| formula | theory | remark | real part of the refractive index at 633 nm |
|---|---|---|---|
| a-In$_{0.32}$Zn$_{0.3}$Ga$_{0.22}$Ge$_{0.16}$O$_{x}$ | r²SCAN with HSE06's shift | a learned potential made the glass | 1.989 |
| Zn17.4Ga15.7Al10.4O56.5 glass | r²SCAN with HSE06's shift | a learned potential made the glass | 1.859 |
| In13.4Sn11.4Zn11.4Zr3.1O60.6 glass | r²SCAN with HSE06's shift | a learned potential made the glass | 2.105 |
| amorphous Zn34Al26Sn23In17 oxide | r²SCAN with HSE06's shift | a learned potential made the glass | 1.951 |